Calculated properties

We ran r²SCAN on interstitial H near the interface of Hf0.5Zr0.5O2/SiO2 on Si(001) (1.3 Å into the amorphous SiO2 from interface 1, the upper (001) face of Si against SiO2, bonded to 1 Si at charge +1, bonded to 1 Si at charge -1) (remark: one site in one model; its rebonding leaves an atom further out short of a bond; not converged with the cell's size; its depth differs with its charge; the same calculation in HSE06 missed its lab check) and found that its effective correlation energy U (charge 0) is 0.19 eV.
When a Ga atom (bonded to 4 O; to 5 O without the defect; 3.06 Å from the defect) at interstitial H (charge -1; as H on metal; nearest metals In at 1.8 Å, In at 2.0 Å, Ga at 3.1 Å, Ga at 3.5 Å and Ga at 3.7 Å) in a-InGaO (In:Ga = 1:1) is calculated with r²SCAN (remark: such values missed their lab check; a learned potential made the glass; usually not the lowest form at this charge), the quadrupole coupling C_Q of ⁷¹Ga is -21.0 MHz and the field-gradient asymmetry η is 0.63.
We ran r2SCAN+rVV10 on the etch step (*Ge)2GeCl2 + H2O(g) → (*Ge)GeCl2(OH) + *GeH (H2O breaking the Ge-Ge back bond; once the site has reacted with 1 Cl2) on (100) germanium with a 2×1 dimer reconstruction and every dimer atom singly Cl-terminated (1.28 nm² supercell) (remark: includes the strain of a crowded layer; the saddle covers only a later part of the step) and found that its change in the cell's outward dipole (at the transition state, from the surface before the step) is 0.10 e Å, its Hirshfeld charge of the reacting O atom (at the transition state) is -0.20 e and its Hirshfeld charge of the reacting H atom (at the transition state) is 0.02 e.
We ran rev-vdW-DF2 on an ordered monolayer of the amine C12H27N (R-NH2 → RNH2*, R = dodecyl) on clean (001) surface of monoclinic ZrO2 (remark: this kind of calculation missed its lab check; at one density or more, includes a rearrangement of the surface) and found that its packing density with the lowest energy per molecule (out of 2.48 and 3.73) is 2.48 molecules/nm².
When a B–O defect pair (BN–ON) in h-boron nitride (at the measured lattice, charge 0, spin 1/2, about C1 symmetry, nucleus: B with 3 B at 1.55 to 1.58 Å, part of the defect and with the most spin) is calculated with r2SCAN on HSE06 geometries, the quadrupole coupling eQVzz/h of ¹¹B is 4.38 MHz and the net spin on the atom (in its Voronoi cell) is 0.431 electrons.
When a Si dangling bond (backed by three Si) with added O near the interface of nitrided SiO2 on Si(001) (1.4 Å into the Si from interface 1) is calculated with r²SCAN (remark: one site in one model; one charge is only metastable; a lower structure may be missing; the passivant also bonds to other atoms; the defect moves or rebonds away from this site; the same calculation in HSE06 missed its lab check), the transition level above valence band of Si (0/-1) is -0.71 eV.
We ran GGA-PBEsol on vacancy-assisted diffusion of substitutional Ga on Ag sites in face-centered cubic metallic silver (path: the lowest for long-range travel) (remark: this method missed its lab check) and found that its migration barrier at a hydrostatic volume change of -1.5% is 0.621 eV, its migration barrier at a hydrostatic volume change of +1.5% is 0.571 eV, its migration barrier at -2% biaxial strain in the (111) plane in the most favourable orientation is 0.593 eV, its migration barrier at +2% biaxial strain in the (111) plane in the most favourable orientation is 0.539 eV, its migration barrier at -1% strain under uniaxial stress along [100] in the most favourable orientation is 0.579 eV and its migration barrier at +1% strain under uniaxial stress along [100] in the most favourable orientation is 0.550 eV.
We ran ωB97X-D3(BJ) on gaseous Cu(P(CH2)(CH3)2)(acac) (acac: acetylacetonate) and found that its dipole moment is 2.29 D.
When monolayer boron phosphide on a polar monolayer of α-In2Se3-type Ga2S3 (2×2 on √3×√3 cells, rotated by 30°, the polar layer strained to fit, the polar layer's dipole towards boron phosphide, which lies on its fourfold side) is calculated with rev-vdW-DF2 (remark: not checked against measurements), the interlayer spacing between the facing atomic planes is 3.570 Å and the electrostatic potential step (vacuum above minus below) is 1.401 V.
When a complex of hydrogen with silicon-site boron close to where HfO2 meets (001)-oriented Si (8.6 Å below the upper HfO2/Si(001) interface (interface 1), in the Si) is calculated with HSE (remark: one site in one model; the passivant doesn't stay bonded at the defect), the net spin moment (charge state -2) is 0.00 μB.
When an In atom (bonded to 5 O; 3.75 Å from the defect) at interstitial H (charge -1; as a hydroxyl; nearest metals In at 2.4 Å, In at 2.7 Å, In at 2.7 Å, In at 3.3 Å and In at 3.4 Å) in a-InZnO (In:Zn = 2:1) is calculated with LAK on r2SCAN geometries (remark: such values missed their lab check, which had only other elements; a learned potential made the glass; it may ionize in a larger cell; metals trap two of the electrons, and in HSE06 such forms are almost never as stable as charge +1; the sign means little, as η is near 1), the quadrupole coupling C_Q of ¹¹⁵In is -226 MHz.
We ran r2SCAN+rVV10 on a Sb atom (in H2Sb; bonded to 2 H, and to 3 Cu of the surface) of reacted SbH3 (split into H2Sb (on Cu) and H (on Cu)) on pristine Cu(111) (adsorbed at a surface density of 1.14 × 10¹⁴ per cm²) (remark: other products may be lower) and found that its shortest bond length Sb-H is 1.84 Å, its longest bond length Sb-H is 1.87 Å, its shortest bond length Sb-Cu (to the surface) is 2.55 Å, its longest bond length Sb-Cu (to the surface) is 2.71 Å and its height above the adsorbate-free surface's top heavy atom is 2.2 Å.
We ran HSE06 on r2SCAN geometries on substitutional Si on the C site at the C-core vacancy-type Frank partial in carborundum (SiC) (P63mc, no. 186) (4H polytype, b = 1/4[0001], line direction ⟨11-20⟩, fault plane (0001), lowest-energy core found, one defect every 12.3 Å along the line) (remark: the same calculation in r2SCAN missed its lab check in Si) and found that its binding energy to the dislocation (positive if they attract, charge 0) is 4.21 eV and its binding energy to the dislocation (positive if they attract, charge +1) is 5.06 eV.
When a surface Al atom (bonded to F and 3 N; 1.7 Å below the adsorbate-free surface's top heavy atom; one of 3 alike) beside intact adsorbed pyridine on partially F-terminated AlN(0001) (three F to every four top Al atoms) (adsorbed at a surface density of 1.00 × 10¹⁴ per cm²) is calculated with PBEsol ΔSCF on r2SCAN+rVV10 geometries (remark: its lab check passed, but had no case like this; the slab has an unscreened polarization field; the slab's own field lowers the top's lines by roughly 0.55 eV against the substrate's; a bond of the surface opens), the core-level Al 2p3/2 binding-energy shift (relative to the substrate's own line) is -0.30 eV.
When interstitial C in Ta4N3 (I4/mmm) (under 1 bar each of CH4 and H2, if no compound forms) is calculated with r²SCAN (remark: not checked against measurements; beyond the dilute limit, so only a formal value), the log10 of the solubility in C atoms per host atom (400 °C) is 0.1 and the log10 of the solubility in C atoms per host atom (800 °C) is 1.9.
We ran optB88-vdW//rev-vdW-DF2 on CH3CCHC_ad → CH2CCHC_ad + H_ad on the (010) facet of ScSi terminated by both Sc and Si (axis lengths c < a < b) (remark: not checked against measurements) and found that its reaction energy (each species adsorbed separately) is 0.41 eV.